{"compound": "low-density non-crystalline InGaZnO4 (mass density 5.53 g/cm³)", "system": "In atom (neighbours O at 2.08, 2.09, 2.17, 2.18 and 2.23 Å; nearest metal Ga at 2.96 Å; 4.73 Å from the defect) at an O vacancy holding one H (charge 0; as H on metal; the missing O was bonded to 3 In and 1 Ga; nearest metals In at 1.9 Å, Zn at 2.1 Å, In at 2.3 Å, Ga at 3.0 Å and Ga at 3.5 Å)", "method": "HSE06 on r²SCAN geometries", "remark": "not checked against measurements; a learned potential made the glass; this method's Ga and In couplings were 30 to 70% too small in two measured radicals; the isotropic part lacks core polarization; this form is never the stable one in HSE06", "¹¹⁵In Fermi contact hyperfine coupling [MHz]": 126, "¹¹⁵In hyperfine coupling tensor principal component (smallest in magnitude) [MHz]": 123, "¹¹⁵In A-tensor principal value (middle by absolute value) [MHz]": 124, "¹¹⁵In hyperfine coupling tensor principal component (largest in magnitude) [MHz]": 130}
{"compound": "wurtzite ZnO", "space_group": "P63mc", "system": "Pt on Zn's site, with the pure elements as reservoirs", "method": "rev-vdW-DF2 with HSE06 band edges", "remark": "not checked against measurements", "ΔHf (EF = E_VBM + Eg/2) [eV]": 4.69, "defect charge state q (EF at midgap) [e]": 1}
{"compound": "unsupported (110) nanosheet comprising 16 cationic layers of orthorhombic Pca21-Hf0.5Zr0.5O2", "system": "polar axis c, Hf and Zr in alternate planes, bare", "method": "r²SCAN+rVV10", "remark": "not checked against measurements", "polar displacement in the middle of the film as a fraction of the bulk value, along the bulk displacement direction [%]": 100, "modulus of the in-plane polar displacement uIP (cations relative to anions, slab centre) [Å]": 0.289, "absolute value of the out-of-plane polar displacement u_OOP (cations relative to anions, slab centre) [Å]": 0.000}
{"compound": "H-terminated Si(100)-(2×1), one H per surface dimer atom", "system": "reaction Si-H* + HfI4 → Si-I* + HfHI3, 1.18 nm² cell", "method": "ωB97M-V//r²SCAN+rVV10", "remark": "not checked against measurements", "reaction energy from the separated reactants to the adsorbed products [eV]": -0.11, "net reaction energy with reactants and products at infinite separation [eV]": 0.89, "desorption energy of the gaseous by-product [eV]": 0.99}
{"compound": "AlN(0001), with NH2 on three in four of the top Al atoms and NH3 on the rest", "system": "reaction N-H* + RuCpEt(CO)2 → N-Ru(C5H5)(CO)2* + C2H6 (RuCpEt(CO)2 = dicarbonyl(cyclopentadienyl)(ethyl)ruthenium), 1.00 nm² cell, gas at 10 Pa", "method": "transition-state theory on HSE06-D3(BJ)//r²SCAN+rVV10", "remark": "r2SCAN+rVV10 missed its lab check on sticking probabilities; a lower path may exist; the polar slab has an unscreened field; with estimated vibrations", "log10 of the net rate per site in s⁻¹ at 150 °C, ignoring competing reactions": -27.5, "log10 of the net rate per site in s⁻¹ at 250 °C, ignoring competing reactions": -22.2, "log10 of the net rate per site in s⁻¹ at 350 °C, ignoring competing reactions": -18.7, "log10 of the net rate per site in s⁻¹ at 450 °C, ignoring competing reactions": -16.0}
{"compound": "amorphous SiO2 with 1.4 free OH per nm²", "system": "etch step (*O)3SiF + HCl(g) → (*O)2SiClF + *OH (HCl breaking the Si-O back bond), at the Si that starts bonded to F at 1.58, O at 1.63, O at 1.63 and O at 1.65 Å, whose 1.65 Å bond breaks, 1.45 nm² cell", "method": "transition-state theory on RPBE//r²SCAN+rVV10", "remark": "r2SCAN+rVV10 missed its lab check on barriers; one patch of a glass that a learned potential made; one site of one small amorphous model; other bonds change too; the surface is metastable, as it has a lower form", "decadic logarithm of the barrier-crossing frequency per vacant site in s⁻¹ from the gas at 1 Torr and 25 °C": -22.6, "decadic logarithm of the barrier-crossing frequency per vacant site in s⁻¹ from the gas at 1 Torr and 250 °C": -12.0, "decadic logarithm of the barrier-crossing frequency per vacant site in s⁻¹ from the gas at 1 Torr and 600 °C": -6.2}
{"compound": "gaseous [La(NHMe)3]2", "method": "PBE0-D3(BJ)", "total dipole moment [D]": 0.01, "ε_HOMO [eV]": -5.46, "theoretical ΔE_HOMO-LUMO [eV]": 4.78, "E_ZPE [kJ/mol]": 825.0, "standard molar entropy S°_m(298 K) [J/(mol K)]": 770, "harmonic ν̃ of the most intense IR band [cm^-1]": 450}
{"compound": "bare CoSi2(111), ending in a Si-Co-Si trilayer", "system": "reacted W(CO)6 (split into C5O5W (on Co and Si) and CO (on Co)), coverage 0.91 per nm²", "method": "r²SCAN on r²SCAN+rVV10 geometries", "remark": "other products may be lower", "Φ_(surface+adsorbate) [eV]": 5.38}
{"compound": "CH3O adsorbed on CoSi(100) exposing both Co and Si atoms", "method": "RPBE//rev-vdW-DF2", "remark": "the same calculation in rev-vdW-DF2 missed its lab check", "reaction energy to form it from the gases CH4, H2O and H2 [eV]": 0.79}
{"compound": "orthorhombic SiTi", "space_group": "Pnma", "system": "Ti_Si-V_Si pair", "method": "r²SCAN", "remark": "not checked against measurements; uses lower magnetic states in which it wasn't relaxed", "pair binding energy (positive means attraction) for Si vacancy and Ti on Si's site [eV]": 0.87}
{"compound": "aqueous conversion of [TiF(H2O)5]³⁺ (octahedral, singlet) to [TiF(H2O)6]³⁺ (pentagonal bipyramidal, singlet)", "system": "balanced by liquid water", "method": "LC-ωPBE-D3(BJ)/SMD//B3LYP-D4 with no outer waters", "remark": "not checked against measurements", "Gibbs energy change under standard-state conditions at 25 °C [kJ/mol]": 15.5}
{"compound": "formation of [Ce(H2PO4)(H2O)7]²⁺ from [Ce(H2O)8]³⁺ and H2PO4⁻ in aqueous solution with release of H2O", "system": "ligand, in any protonation state: phosphate", "method": "ωB97M-V/SMD//B3LYP-D4 with no outer waters", "remark": "this method missed its lab check; the method's mean absolute error on like measurements is 8.1 log units", "log₁₀ K_bind (25 °C)": 4.9, "standard Gibbs free energy of reaction at 25 °C [kJ/mol]": -27.9}
{"compound": "wurtzite Al0.83Sc0.17N with Lu on 8.33% of the cation sites", "system": "stress-free, one quasi-random Al36Sc8Lu4N48 cell, uniform polarization reversal through the layered hexagonal structure", "method": "LDA", "remark": "not checked against measurements", "activation barrier for ferroelectric switching [meV per formula unit]": 99.3, "relative energy of the reversed state (initial state = 0, dopants not redistributed) [meV per formula unit]": 3.5, "Ps = ΔP/2 along the c axis [μC cm⁻²]": 115.9}
{"compound": "cubic Pt", "space_group": "Fm-3m", "system": "freestanding 0.78 nm thick membrane with (100) surface orientation, made, 4 atomic layers, 300 K, current along [001]", "method": "PBEsol", "remark": "not checked against measurements", "ballistic conductance per unit width G/W [G₀/nm]": 15.4, "specific ballistic conductance Gb/A [×10¹⁵ S/m²]": 1.52, "ballistic conductance per area normalized to the bulk value": 0.696, "conductivity relative to bulk at the same constant relaxation time": 0.516}
{"compound": "amorphous oxide with a metal composition of In:Ga:Zn = 1:1:2", "system": "O atom (bonded to 2 In and 1 Ga at 1.84 to 2.14 Å), defect-free, quenched sample 3", "method": "r²SCAN", "remark": "such values missed their lab check; a learned potential made the glass", "oxygen-17 quadrupolar coupling C_Q [MHz]": 5.41, "ηQ": 0.39}
{"compound": "H interstitial in amorphous In-Ga-Zn-O (In:Ga:Zn = 2:1:1)", "system": "171-atom sample no. 7", "method": "HISS", "remark": "a learned potential made the glass; not checked against measurements", "(+1/-1) transition level below the conduction band minimum (most stable site for each charge state, hydride only for charge -1) [eV]": -0.60, "thermodynamic (+1/-1) level measured downwards from the conduction band minimum, with the site optimized separately for each charge state [eV]": -0.27}
{"compound": "O at the Σ19 (331)[1-10] symmetric tilt grain boundary in fcc Cu", "system": "0.9 solute atoms per nm²", "method": "r²SCAN", "remark": "this method missed its lab check", "segregation energy at the most stable site, relative to the most stable site in bulk Cu (negative = bound) [eV]": -1.04}
{"compound": "Dy-doped tetragonal (P42/nmc) ZrO2 with Dy on 6.25% of cation sites and compensating vacancies on 1.56% of O sites", "system": "stress-free, one quasi-random Zr30Dy2O63 cell", "method": "r²SCAN+rVV10", "remark": "this method missed its lab check", "E − E_Pca2_1 [meV per formula unit]": -3.1}
{"compound": "Al(CH3)* on Al-terminated θ-CuAl2(001)", "system": "1.46 nm² cell", "method": "RPBE//rev-vdW-DF2", "remark": "not checked against measurements; the surface itself rearranges", "mean energy of formation per adsorbate from Al(s), CH4(g) and H2(g) at 5.5 per nm² [eV]": 0.29, "mean energy of formation per adsorbate from Al(s), CH4(g) and H2(g) at 6.8 per nm² [eV]": 0.44, "mean energy of formation per adsorbate from Al(s), CH4(g) and H2(g) at 8.2 per nm² [eV]": 0.63, "mean energy of formation per adsorbate from Al(s), CH4(g) and H2(g) at 8.9 per nm² [eV]": 0.76}
{"compound": "gas-phase reaction SiCl3(CH2CH2CH3) + cyclo[NHSiH2NHSiH2] → SiCl2(CH2CH2CH3)(NHSiH2NHSiH2Cl)", "system": "second reactant: a molecular model of a silazane ring of two Si; surface modeled: silicon nitride", "method": "PBE0-D3(BJ)//ωB97X-D3(BJ)", "remark": "not checked against measurements; a structure keeps a stray imaginary mode; part of the path wasn't followed, so the barrier may be higher", "enthalpic barrier at 298 K from infinitely separated reactants along the singlet reaction path [kJ/mol]": 21.4}
{"compound": "decomposition of adsorbed W(CH3)5 to adsorbed W(CH3)4 and adsorbed CH3 on the W(110) surface", "method": "harmonic transition-state theory on r²SCAN+rVV10//rev-vdW-DF2", "remark": "the same calculation in rev-vdW-DF2 missed its lab check on barriers; no saddle, as the path falls straight to the products", "log10 of the forward rate constant in s⁻¹ at 200 °C": 12.6, "log10 of the forward rate constant in s⁻¹ at 300 °C": 12.6, "log10 of the forward rate constant in s⁻¹ at 400 °C": 12.7, "log10 of the reverse rate coefficient in s⁻¹ per surface site at 300 °C, for unit coverages of the reacting species": 4.3}
{"compound": "tetragonal Al3V", "space_group": "I4/mmm", "system": "interstitial Cl atom (Cl_i), D022 structure", "method": "PBEsol", "remark": "not checked against measurements; a host atom left its site as it relaxed", "formation energy relative to the most stable Cl site in the extreme Al-rich limit, where a native defect has zero formation energy [eV]": 3.88, "formation energy relative to the most stable Cl site in the extreme V-rich limit, where a native defect has zero formation energy [eV]": 2.33, "formation energy relative to the most stable Cl site, at the midpoint of the chemical potential range [eV]": 2.75}
{"compound": "gas-phase reaction MoOBr3 + H2 → Mo(O)HBr2 + HBr", "method": "PBE0-D3(BJ)", "size of the imaginary frequency along the reaction coordinate at the transition state [cm^-1]": 498, "interatomic distance of the breaking hydrogen-hydrogen bond in the transition structure [Å]": 1.631, "transition-state Mo-Br bond length (bond being broken) [Å]": 2.796, "dTS(Br-H), forming bond [Å]": 1.462, "dTS(Mo-H), forming bond [Å]": 1.725}
{"compound": "monoclinic Al7N8Sc", "space_group": "Cm", "system": "substitutional As on the N site (AsN), an ordered alloy, on the 2a site with 4 Al neighbours at a mean 1.94 Å", "method": "DD-RSH-CAM", "zero-phonon line energy E_ZPL for capture of an electron by the defect with charge +1 [eV]": 4.17, "Franck-Condon shift dFC for capture of an electron by a center of charge +1 [eV]": 0.83, "avg. phonon energy (e⁻ capture at q = +1) [meV]": 63, "lower limit on the Huang–Rhys factor for electron capture by a center of charge +1": 13.2, "classical CC-diagram barrier to nonradiative electron trapping by a defect of charge +1 [eV]": 3.36, "emission peak energy for radiative electron capture in charge state +1 [eV]": 3.34}